Calculated properties

gaseous MoO2F, name: fluorodioxomolybdenum
functional: binary-encounter-Bethe (BEB) theory on G0W0 levels//ωB97X-D3(BJ)
remark: not checked against measurements
total electron-impact ionization cross section at 10 eV: 0.00714 Å²
total electron-impact ionization cross section at 12 eV: 0.116 Å²
total electron-impact ionization cross section at 15 eV: 0.628 Å²
total electron-impact ionization cross section at 20 eV: 2.29 Å²
total electron-impact ionization cross section at 30 eV: 4.83 Å²
total electron-impact ionization cross section at 50 eV: 7.29 Å²